Pt3Cd7 in Im-3m / DFT-r2SCAN / formation energy -0.25 eV atom⁻¹
NbW2Mo3 in C2/m / PET-MAD-S 1.6 (machine-learned potential) / formation energy -0.03 eV atom⁻¹